Simulation summary

compound	symmetry	theory	density [g/cm³]	energy above competing phases [meV/atom]	cohesive energy [eV/atom]
Ca4BaSb3	P-31m, no. 162	DFT (PBE)	3.81	16	3.20